{"compound": "TiTl3Cl7", "space_group": "Cm", "method": "r2SCAN+rVV10", "distance to the next valence band [eV]": 0.30}
{"compound": "HfMgLi2S4", "space_group": "I-4m2", "method": "DFT-r2SCAN", "distance to the next valence band [eV]": 0.09}